First-principles data

ScAlN2 (space group Pmc2_1), C_{N} center, 2a site at x = 0, y = 0.18, z = 0.56, growth conditions giving the lowest defect formation energy
functional: r²SCAN with HSE06 band edges
formation energy for EF in the middle of the band gap: 1.06 eV

La3MgAlS7(11-20) surface (space group P6_3), La-terminated, with LaS2 beneath
functional: r²SCAN
surface energy γ: 0.8 J m⁻²

monoclinic zirconia (space group P2_1/c), Al_{Zr}-H_{i} complex
functional: PBE0
remark: the host may rearrange around Al_Zr–H_i(+2)
(+/2+) level relative to the valence band maximum: 0.62 eV

MgCdO2 (space group Cm), Al_{Mg} center, 2a site at x = 0.26, y = 0, z = 0.76, growth conditions giving the lowest defect formation energy
functional: r²SCAN with HSE06 band edges
remark: Its formation energy is below zero at every Fermi level, so either the crystal takes up this defect in bulk, or a competing phase that would limit it isn't listed
formation energy for EF in the middle of the band gap: -1.43 eV

PtN2S2 (space group C2/m), V_{N} center
functional: r²SCAN+rVV10 with HSE06 band edges
(0/+) level relative to the valence band maximum: 0.15 eV
(0/+) level's depth below the conduction band minimum: 2.52 eV
(2-/0) level relative to the valence band maximum: 2.53 eV
(2-/0) level's depth below the conduction band minimum: 0.14 eV

silicon pyrophosphate (space group P6_3/m), Nb_{Si} center
functional: HSE
(0/+) level relative to the valence band maximum: 3.68 eV
(0/+) level's depth below the conduction band minimum: 4.50 eV
(-/0) level relative to the valence band maximum: 5.47 eV
(-/0) level's depth below the conduction band minimum: 2.72 eV

monoclinic zinc diarsenide, Te_{As} center, 4e site (0.39, 0.58, 0.72)
functional: r²SCAN with HSE06 band edges
(0/+) level relative to the valence band maximum: 0.56 eV
(0/+) level's depth below the conduction band minimum: 0.35 eV
(-/0) level relative to the valence band maximum: 0.78 eV
(-/0) level's depth below the conduction band minimum: 0.13 eV

Ba3Lu2O6(001) surface (space group I4/mmm), O-terminated, with Ba beneath, from the bulk band edges
functional: r²SCAN
IP: 4.3 eV

La3MoO7 (space group P212121), (010) surface, ending in 2 O (out of 3 O) over half a plane of La2Mo2, O (out of 3 O), O, La4O6, O, 3 O and La2Mo2
functional: r²SCAN+U
on-site magnetic moment μ of the outermost Mo atoms: 0.44 μB

AgCd2AlSe4(110) surface (space group I-42m), Se-terminated, with 2 Cd beneath, from the bulk band edges
functional: HSE
E_vac − E_CBM: 4.5 eV

C-type scandium oxide, Al_{Sc}-N_{O} complex
functional: HSE
remark: Al_Sc–N_O(+5) can rearrange into a lower defect; the host may rearrange around Al_Sc–N_O(+5)
pairing energy (positive means attraction) for Fermi level at the host's own trapped hole's level: 0.64 eV

B2S3 (space group P21/c), (102) surface, ending in B2S3 over B2S3, from the bulk band edges
functional: HSE
IP: 6.8 eV

ScSbS3 (space group P21/m), (001) surface, ending in 2 S over Sb
functional: r²SCAN+rVV10
surface energy γ: 0.1 J m⁻²

SrZnPF (space group P4/nmm), Sr on Zn's site, in the growth that favours it most
functional: r²SCAN with HSE06 band edges
formation energy for EF in the middle of the band gap: 2.46 eV

Th3Tl5(110) surface (space group Cmcm), Tl-terminated, with 2 Th beneath
functional: r²SCAN
work function: 3.5 eV

hafnon (hafnium silicate), Nb_{Hf} center
functional: HSE
(0/+) level relative to the valence band maximum: 3.60 eV
(0/+) level's depth below the conduction band minimum: 3.63 eV
(-/0) level relative to the valence band maximum: 5.32 eV
(-/0) level's depth below the conduction band minimum: 1.91 eV